Calculated properties

According to rev-vdW-DF2//r2SCAN+rVV10, the etch step (*O)3SiF + HF(g) → (*O)2SiF2 + *OH (HF breaking the Si-O back bond) on amorphous SiO2 slab with an areal density of 4.1 OH per nm² (at a site where one Si atom starts bonded to F at 1.59, O at 1.60, O at 1.63, O at 1.63 Å, 1.45 nm² cell) (remark: r2SCAN+rVV10 missed its lab check on barriers; one patch of a glass that a learned potential made; one site of one small amorphous model; the reference surface relaxed to a lower form; the surface is metastable, as it has a lower form) has an activation barrier (from the adsorbed state) of 1.19 eV. At the HSE06-D3(BJ)//r2SCAN+rVV10 level, the etch step (*N)2(*NH)Si(OH) + HF(g) + NH3(g) → (*N)2(*NH)SiF + H2O(g) + NH3(g) (HF replacing OH, with NH3 as the proton's relay) on (0001) face of beta-Si3N4 carrying 6.0 OH and 6.0 NH groups per square nanometer (1.50 nm² cell) (remark: r2SCAN+rVV10 missed its lab check on barriers; a higher saddle may lie on the way; a lower path may exist; a proton is already shared or passed in the adsorbed state; the saddle covers only a later part of the step; the surface is metastable, as it has a lower form) shows an activation barrier (from the adsorbed state) of 1.53 eV. According to rev-vdW-DF2//r2SCAN+rVV10, the etch step CH3F(g) → CH3 (on 1 Au) + F (on 2 Au) (CH3F breaking its C-F bond) on clean Au(111) (1.16 nm² cell) (remark: not checked against measurements; a structure isn't fully relaxed) has an activation barrier (from the adsorbed state) of 2.09 eV, a transition-state energy (relative to the separated reactants) of 1.93 eV, a reverse barrier of 1.18 eV and an overall barrier (largest rise from any state to a later one) of 2.09 eV. According to HSE06-D3(BJ)//r2SCAN+rVV10, the reaction AsH2* + H* → AsH* + H2(g) (elimination from an adsorbed fragment; the group's H leaves with the other site's H) at two bonded surface atoms (Ga-AsH2 and P-H) on otherwise clean GaP(110) (1.25 nm² cell) (remark: not checked against measurements; a lower path may exist) has an activation barrier of 1.99 eV and a reverse barrier (from the adsorbed products) of 1.22 eV. According to r2SCAN+rVV10, the reaction H(g) + NH2* → NH* + H2(g) (abstraction by a radical) at a surface C atom on otherwise H-passivated C(111) diamond surface (a neighbouring C bears H, 0.88 nm² cell) (remark: this method missed its lab check on barriers) has an activation barrier (from the adsorbed state) of 0.34 eV, a transition-state energy (relative to the separated reactants) of 0.19 eV, a reverse barrier (from the adsorbed products) of 0.56 eV and an overall barrier (largest rise from any state to a later one, desorption included) of 0.34 eV. According to r2SCAN+rVV10, the reaction Si4H10(g) → Si2H5* + Si2H5* (dissociative adsorption) at neighbouring atoms of two dimers in one row (bare Si and bare Si) on H-terminated Si(001)-(2×1) except at the reaction site (2.36 nm² cell) (remark: this method missed its lab check on barriers; a barrierless path may exist) has an activation barrier (from the adsorbed state) of 0.31 eV, a transition-state energy (relative to the separated reactants) of -0.35 eV, a reverse barrier of 2.43 eV and an overall barrier (largest rise from any state to a later one) of 0.31 eV. At the RPBE//r2SCAN+rVV10 level, the reaction O-H* + Zr(NMe2)4 → O-Zr(NMe2)3* + HNMe2 (first ligand exchange) on hydroxylated monoclinic HfO2(-111) with 2.3 terminal OH, 2.3 bridging OH and 2.3 H2O per nm² (1.31 nm² cell) (remark: r2SCAN+rVV10 missed its lab check on barriers; a barrierless path may exist; other bonds change too) shows an activation barrier (from the adsorbed state) of 0.04 eV, a transition-state energy (relative to the separated reactants) of 1.41 eV and a reverse barrier (from the adsorbed products) of 0.05 eV. At the HSE06-D3(BJ)//r2SCAN+rVV10 level, the etch step (*Ge)GeBr3 + F(g) → *Ge• + GeBr3F(g) (F• breaking the last Ge-Ge back bond; once the site has reacted with 2 Br2) on (2×1)-reconstructed Ge(100) carrying one Br on every dimer atom (1.28 nm² cell) (remark: this method missed its lab check on barriers; includes the strain of a crowded layer; semilocal DFT tends to lower or remove radicals' barriers) shows an activation barrier (from the adsorbed state) of 0.12 eV and a transition-state energy (relative to the separated reactants) of -0.60 eV. According to r2SCAN+rVV10, the reaction AsH2C(CH3)3(g) + CH3* → AsHC(CH3)3* + CH4(g) (exchange with a surface group; the molecule's H atom bonds to the surface group's C atom, and the rest of the molecule stays on the surface) at a surface Ga atom at the trench's edge on otherwise clean GaAs(001) with the β2(2×4) reconstruction (a neighbouring As bears H, 2.55 nm² cell) (remark: not checked against measurements) has an activation barrier (from the adsorbed state) of 1.53 eV, a transition-state energy (relative to the separated reactants) of 0.46 eV and a reverse barrier (from the adsorbed products) of 1.10 eV. According to HSE06-D3(BJ)//r2SCAN+rVV10, the reaction B(C2H5)3(g) → B(C2H5)2* + C2H5* (dissociative adsorption; B(C2H5)2 goes to the Ga adatom and C2H5 to the Ga rest atom) at an adatom and the nearest rest atom (bare Ga and bare Ga) on Ga-adatom-stabilized clean GaN(0001)-(2×2) surface (1.05 nm² cell) (remark: r2SCAN+rVV10 missed its lab check on barriers) has an activation barrier (from the adsorbed state) of 0.73 eV, a transition-state energy (relative to the separated reactants) of -0.41 eV, a reverse barrier of 0.42 eV and an overall barrier (largest rise from any state to a later one) of 0.73 eV. According to RPBE//r2SCAN+rVV10, the etch step *TaO + *F → TaOF(g) (the Ta is an adatom, and takes F from the terrace) on F-covered Ta(110) (7.3 F atoms per nm² on the terrace) (1.23 nm² cell) (remark: not checked against measurements) has an activation barrier of 0.24 eV, a reverse barrier (from the adsorbed products) of 0.38 eV and an overall barrier (largest rise from any state to a later one, desorption included) of 3.85 eV. According to r2SCAN+rVV10, the reaction Si-O + NH3 → Si-NH2 + H-O of one molecule with one Si-O bond in amorphous Hf2Si2O5N2 (mean over 3 typical bonds) (remark: barely checked against measurements; a learned potential made the glass; probably about 0.2 eV too low, to judge by coupled cluster on molecules; the search is unsure in glasses with a metal; a higher saddle may lie on the way; includes the molecule's move from another atom, where it may react more easily; at some sites a higher saddle may lie on the way) has an activation barrier (from the molecule's lowest state beside the bond) of 1.99 eV. According to rev-vdW-DF2//r2SCAN+rVV10, the reaction N2H4 → NHNH2* + H* (dissociative adsorption) on clean Ti(0001) (1.19 nm² cell) (remark: r2SCAN+rVV10 missed its lab check on barriers; its electronic state is in doubt; may bind too weakly, as it quenches the slab's magnetism in r2SCAN+rVV10; r2SCAN+rVV10's magnetism here may be an artefact) has an activation barrier (from the adsorbed state) of 0.15 eV. At the RPBE//r2SCAN+rVV10 level, the reaction O-H* + Sn(tBu)(NMe2)3 → O-Sn(tBu)(NMe2)2* + HNMe2 (first ligand exchange) on OH-covered a-InGaZnO4 with 6.9 OH sites per nm² (1.16 nm² cell) (remark: r2SCAN+rVV10 missed its lab check on barriers; a barrierless path may exist; one patch of a glass that a learned potential made) shows an activation barrier (from the adsorbed state) of 0.51 eV, a transition-state energy (relative to the separated reactants) of 1.06 eV, a reverse barrier (from the adsorbed products) of 0.74 eV and an overall barrier (largest rise from any state to a later one, desorption included) of 1.06 eV. According to r2SCAN+rVV10, the reaction La-O + NH3 → La-NH2 + H-O of one molecule with one La-O bond in La2O3 in the amorphous state (at one 2.46 Å bond picked as typical, with the attacked La bonded to 7 O, and the leaving O to 4 La at angles of 104°, 106° and 135° to the bond) (remark: barely checked against measurements; a learned potential made the glass; other bonds change too; probably about 0.2 eV too low, to judge by coupled cluster on molecules; the search is unsure in glasses with a metal; includes the molecule's move from another atom, where it may react more easily; the attacked bond doesn't fully break) has an activation barrier (from the molecule's lowest state beside the bond) of 1.15 eV. At the HSE06-D3(BJ)//r2SCAN+rVV10 with a ωB97M-V cluster correction level, the etch step (*Ge)(*Si)(*SiCl)GeCl + Cl(g) → (*Ge)(*SiCl)GeCl2 + *Si• (Cl• breaking the Ge-Si back bond, from the Ge side) on Si0.5Ge0.5(100)-(2×1) with its dimer atoms each bearing one Cl (at a site where one Ge atom starts bonded to Cl at 2.16, Si at 2.41, Si at 2.47, Ge at 2.44 Å, 1.22 nm² cell) (remark: r2SCAN+rVV10 missed its lab check on barriers; one random arrangement of the alloy; other bonds change too; semilocal DFT tends to lower or remove radicals' barriers; the saddle may be that of another motion) shows an activation barrier (from an intermediate) of 0.59 eV, a reverse barrier (from an intermediate) of 1.46 eV and an overall barrier (largest rise from any state to a later one) of 0.59 eV. According to RPBE//r2SCAN+rVV10, the reaction O-H* + (O)2ZrCl2* → (O)3ZrCl* + HCl (later ligand exchange; following O-H* + ZrCl4 → O-ZrCl3* + HCl and then O-H* + O-ZrCl3* → (O)2ZrCl2* + HCl; the grafted Zr is bonded to two O and one OH of the surface) on hydroxylated α-Al2O3(0001), with 15.3 bridging OH per nm² (1.37 nm² cell) (remark: r2SCAN+rVV10 missed its lab check on barriers; a higher saddle may lie on the way; other bonds change too; the saddle covers only part of the step) has an activation barrier of 1.11 eV and an overall barrier (largest rise from any state to a later one, desorption included) of 1.11 eV. According to ωB97M-V//r2SCAN+rVV10 with a CCSD(T) cluster correction, the reaction H(g) + SiH2Cl* → SiH2* + HCl(g) (abstraction by a radical) at a surface Si atom on otherwise H-passivated 4H-SiC(0001) (a neighbouring Si bears H, 0.98 nm² cell) (remark: r2SCAN+rVV10 missed its lab check on barriers) has an activation barrier (from the adsorbed state) of 0.65 eV, a transition-state energy (relative to the separated reactants) of 0.65 eV, a reverse barrier (from the adsorbed products) of 0.93 eV and an overall barrier (largest rise from any state to a later one, desorption included) of 0.65 eV. At the r2SCAN+rVV10 level, the etch step (*Sb)2(*SbH)GaBr → the surface without it + GaBr(g) (GaBr leaving; once the site has reacted with 1 HBr) on bare (110) facet of GaSb (1.58 nm² cell) (remark: not checked against measurements; it's only for a move to another site; the saddle may be that of another motion) shows an activation barrier of 1.94 eV, a reverse barrier (from the adsorbed products) of 0.86 eV and an overall barrier (largest rise from any state to a later one, desorption included) of 2.22 eV. According to ωB97M-V//r2SCAN+rVV10, the ligand transfer F* + Sn(acac)2 → acac* + SnF(acac), which hands acac to a top Y atom (originally bonded to 8 F) on YF3(010) (1.66 nm² cell) (remark: r2SCAN+rVV10 missed its lab check on barriers; a lower path may exist) has an activation barrier (from an intermediate) of 0.50 eV, a transition-state energy (relative to the separated reactants) of -1.03 eV and a reverse barrier (from the adsorbed products) of 0.46 eV. According to PBE0-D3(BJ) on r2SCAN+rVV10 geometries, the reaction Si-Si + HBr → Si-Br + H-Si of one molecule with one Si-Si bond in silicon (amorphous, hydrogenated, 10 at.% H, cell formula H12Si108) (at one 2.43 Å bond picked for a low transition state, with the attacked Si bonded to 4 Si, and the leaving Si to 4 Si at angles of 94°, 104° and 126° to the bond) (remark: barely checked against measurements; a learned potential made the glass; probably about 0.2 eV too low, to judge by coupled cluster on molecules) has an activation barrier (from the molecule's lowest state beside the bond) of 0.46 eV. At the r2SCAN+rVV10 level, the reaction NH2* → NH* + H* (ligand's decomposition on a metal; following NH3 → NH2* + H) on clean Ir(111) (1.02 nm² cell) (remark: not checked against measurements) shows an activation barrier of 1.09 eV and a reverse barrier of 1.17 eV. At the r2SCAN+rVV10 level, the etch step (*NH)(*O)Si(OH)2 + H2O(g) → (*NH)Si(OH)3 + *OH (H2O breaking the Si-O back bond, with a neighbouring group of the surface as the proton's relay; once the site has reacted with 1 H2O) on a-Si2N2O (1.7 NH2 nm⁻², 3.4 OH nm⁻², 3.4 NH nm⁻²) (at the Si that starts bonded to O at 1.62, O at 1.63, O at 1.66 and N at 1.71 Å, whose 1.66 Å bond breaks, 1.18 nm² cell) (remark: this method missed its lab check on barriers; its edge-sharing tetrahedra may be unusually reactive; one patch of a glass that a learned potential made; one site of one small amorphous model; the surface is metastable, as it has a lower form) shows an activation barrier (from the adsorbed state) of 2.02 eV, a transition-state energy (relative to the separated reactants) of 1.27 eV and a reverse barrier of 0.95 eV. According to HSE06-D3(BJ)//r2SCAN+rVV10, the ligand transfer F* + AlCl(CH3)2 → CH3* + AlFCl(CH3), which hands CH3 to the added Ga atom (originally bonded to 6 F) on GaF3 (01-12) with one GaF3 unit added (2.01 nm² cell) (remark: r2SCAN+rVV10 missed its lab check on barriers; a higher saddle may lie on the way; a lower path may exist; the barrier may be largely the molecule's release from another site) has an activation barrier (from the adsorbed state) of 1.71 eV, a transition-state energy (relative to the separated reactants) of -0.50 eV and a reverse barrier (from the adsorbed products) of 1.10 eV.